According to r2SCAN+rVV10, Ge3Te2Se (P-3m1, trigonal) has a rigidity modulus of 49 GPa and an E-modulus of 114 GPa.

According to r2SCAN+rVV10, BeZnSi2P4 (I-4, tetragonal) has a rigidity modulus of 67 GPa and an E-modulus of 164 GPa.